First-principles data

Task: estimate the r2SCAN on HSE06 geometries result for the Hᵢ–Fe(Ga) complex in alpha-GaN (charge +1, spin 5/2, about C3v symmetry, nucleus: Ga with 4 N at 1.94 to 1.95 Å, 3.32 Å from the atom with the most spin, mean of 6 alike).
Answer: ⁶⁹Ga quadrupole coupling constant 4.23 MHz and net spin within the atom's Voronoi cell 0.012 electrons